Task: estimate the r²SCAN+rVV10 with HSE06 band edges result for the trigonal La2O2S (0001)/cubic Rb2SnCl6 (111) heterojunction.
Answer: valence-band edge of the film above that of the substrate 2.71 eV and conduction-band edge of the film above that of the substrate 3.01 eV

Task: estimate the HSE06 result for SnHf3O8 in #3.
Answer: calculated electronic band gap 5.51 eV

Task: estimate the r²SCAN+rVV10 result for orthorhombic MgB4 (100) with a TiO2 (100) (P42/mnm) overlayer, fit 2.
Answer: work of interfacial separation 0.874 J/m2, minimum atom–atom distance between film and substrate 1.40 Å and interface dipole potential step ΔV 1.61 eV

Task: estimate the r²SCAN+rVV10 result for a CoAl (110) coating on Al-ended V2AlC (0001).
Answer: work of separation (WoS) 3.65 J/m2, work of adhesion (lesser of the work of separation and twice the metal surface energy) 3.65 J/m2, contact angle 68.6 deg and interfacial separation 2.14 Å